Simulation summary

When H$_3$P$_5$O$_9$ [#2] (treated as non-magnetic) is calculated with r²SCAN, the crystal density is 1.81 g/cm^3 and the energy of cohesion is 4.54 eV/atom.
When Al$_3$Co$_4$Fe [#229] is calculated with r²SCAN, the energy relative to competing phases is 36 meV per atom and the N(E$_F$) is 0.37 per eV per atom.
When VRbN$_2$ [#122] is calculated with HSE06, the calculated electronic band gap is 1.43 eV.
We ran r2SCAN+rVV10 on AlGeTe [#166] and found that its cell volume per atom is 28.1 Å3/atom.
When SnCdAs$_2$ [#55] is calculated with r2SCAN+rVV10, the weighted surface energy of the Wulff shape is 0.52 J/m^2, the percentage area of the main crystallographic form in the equilibrium habit is 35 %, the ECS flatness is 1.48, the elongation of the crystal's equilibrium form is 1.05, the degree of sphericity of the equilibrium crystal habit is 0.89 and the formation energy at a particle size of 5 nm is -0.011 eV/atom.
We ran r²SCAN on Mn7Ni2Al7 [P4/mmm] and found that its shear elastic modulus is 81 GPa and its tensile modulus is 190 GPa.
We ran r²SCAN on Ir$_3$Na$_2$O$_8$ [#12] and found that its E$_f$ is -1.09 eV/atom.
When the (11-22) surface of Y7Ga16Pb [P6/mmm] is calculated with r²SCAN, the E$_{surf}$ is 1.13 J/m^2.
When ZnSrNaSiC$_6$ [#160] is calculated with r²SCAN, the crystal density is 3.18 g/cm^3, the energy relative to competing phases is 9 meV per atom, the energy of cohesion is 5.63 eV/atom and the N(E$_F$) is 0.19 per eV per atom.
We ran r²SCAN on NdScO3 [Pnma] and found that its incompressibility is 174 GPa.
We ran r2SCAN+rVV10, against HSE06's band edges on ruthenium at an interstitial site in Mo$_2$HfO$_8$ [#163] and found that its acceptor level position above E$_v$ is 4.33 eV and its depth of the defect's deepest level from the nearer band edge is 2.12 eV.
When rock-salt YN [Fm-3m] is calculated with r²SCAN, the crystal density is 5.83 g/cm^3, the energy relative to competing phases is -334 meV per atom and the energy of cohesion is 6.41 eV/atom. As measured, it has a density of 5.89 g/cm³ (X-ray density) and a cohesive energy of 1197 kJ/mol, or 6.203 eV per atom (heats of formation).
When CdZnS2 [I-42d] is calculated with r2SCAN+rVV10, the magnetic moment per atom is 0.00 μB/atom.
When PtNiGe$_2$ (011) [#31] (treated as non-magnetic) is calculated with r²SCAN, the E$_{surf}$ is 1.30 J/m^2.
We ran r2SCAN+rVV10 on ZnBaS$_2$ [#15] and found that its shear elastic modulus is 20 GPa and its tensile modulus is 52 GPa.
We ran r²SCAN on Cu2ZnSiSe4 [Pc] and found that its shear elastic modulus is 32 GPa and its tensile modulus is 82 GPa.
When TiZr$_2$Pb$_3$O$_{12}$ [#13] is calculated with r2SCAN+rVV10, the cell volume per atom is 12.4 Å3/atom.
When V$_{16}$Ta$_5$S$_{40}$ [#6] is calculated with r²SCAN, the magnetic moment per atom is 0.00 μB/atom.
When the (100) surface of zinc-blende ZnSe [F-43m] is calculated with r2SCAN+rVV10, the E$_{surf}$ is 0.73 J/m^2. As measured, ZnSe (F-43m) has a surface energy of 0.6 J/m² ((110) face, fracture energy, fracture experiments).
When In$_2$Cd$_2$Te$_5$ [#5] is calculated with r2SCAN+rVV10, the incompressibility is 29 GPa.
We ran a search for surface states (r2SCAN) on CuAlTe2 [Pmc21] and found that its calculated energy range of the band gap covered by surface states is 0.00 eV, its calculated extent of occupied surface states into the band gap is 0.00 eV and its calculated intrusion of empty surface bands into the bulk gap is 0.00 eV.
We ran r2SCAN+rVV10 on ZnHg$_{15}$Ag$_8$GdB$_7$Se$_{32}$ [#3] and found that its crystal density is 7.28 g/cm^3, its energy relative to competing phases is 67 meV per atom and its energy of cohesion is 2.95 eV/atom.
When SrBaSiO$_4$ [#19] is calculated with r²SCAN, the shear elastic modulus is 50 GPa and the tensile modulus is 125 GPa.
When CoAuO2 [P63/mmc] is calculated with r²SCAN, the crystal density is 10.92 g/cm^3, the energy relative to competing phases is -69 meV per atom and the energy of cohesion is 4.38 eV/atom.
We ran the study of a defect (r2SCAN, against HSE06's band edges) on P on S's site in YAgS2 [R-3m] and found that its mid-gap defect formation energy in the most favourable chemical-potential limit is 3.01 eV.
When GaZnCaSr$_2$AsO$_4$ [#11] is calculated with the study of doping limits (r2SCAN, against HSE06's band edges), the n-type dopability limit below the conduction-band minimum (CBM) is 0.54 eV.
When Sn$_2$Pt$_5$ (113) [#123] is calculated with r²SCAN, the E$_{surf}$ is 1.44 J/m^2.
We ran r²SCAN on BeTi$_3$Ge$_4$Sb$_2$ (010) [#63] and found that its E$_{surf}$ is 0.55 J/m^2.
We ran r²SCAN on NaCaC3 [I213] and found that its calculated E$_g$^dir is 3.59 eV.
We ran HSE06 on NaRbGe$_2$O$_5$ [#14] and found that its magnetic moment per atom is 0.00 μB/atom.
We ran r²SCAN on Zr$_2$SrN$_3$ [#186] (remark: the magnetic order is undecided) and found that its magnetic moment per atom is 0.08 μB/atom.
We ran r²SCAN on Nb$_2$O$_5$ [#92] and found that its crystal density is 4.51 g/cm^3, its energy relative to competing phases is 6 meV per atom and its energy of cohesion is 6.73 eV/atom. Measurements on Nb2O5 (phase not stated) find a density of 4.6 g/cm³ (given as specific gravity) and a cohesive energy of 6.79 eV per atom.